First-principles data

| formula | symmetry | system | method | result |
|---|---|---|---|---|
| K2PbSnAs2(11-20) slab | P3m1 | 10.5-Å-thick slab | HSE06 | avg. NN distance rNN 2.881 angstrom; vertical distance between the film's topmost and bottommost nuclei 9.288 angstrom; shortest nearest-neighbor distance 2.545 angstrom |
| hexagonal Mn3Ge | P63/mmc | Sc on the Mn site, on 1 of 18 sublattice sites | r²SCAN | DOS near EF (about ±0.4 eV) 0.783 states/eV per atom; spin polarization ratio near the Fermi energy -30.55 %; total spin magnetic moment of the cell 54.26 μB; highest spin magnetic moment among all atomic sites 3.442 μB |
| Sc2Co3Al | R-3m | neutral missing Al atom, simulation box of 24 atoms | HSE06 | spin polarization ratio near the Fermi energy 18.09 %; total spin magnetic moment of the cell 14.26 μB; highest spin magnetic moment among all atomic sites 1.850 μB |
| RbMn5S8 | C2/m | - | PBEsol | magnetization M 0.80 μ_B/atom |
| SrMg2In6 | Immm | neutral missing Sr atom, 36-atom supercell, elemental reference states | r²SCAN | defect formation energy 2.43 eV |
| Sn4Se3STe4 | Cm | - | vdW-DF3-opt2 | calculated electronic band gap 0.00 eV |
| BaMg5Au2(100) slab | Immm | 10.8-Å-thick slab | r²SCAN | DOS near EF (about ±0.2 eV) 0.577 states/eV per atom |
| VFe2Pt6 | Fmmm | - | PBEsol+DMFT | maximum long-time d-shell magnetic moment in the paramagnetic phase 2.366 μB; largest instantaneous d-electron local moment 2.691 μB |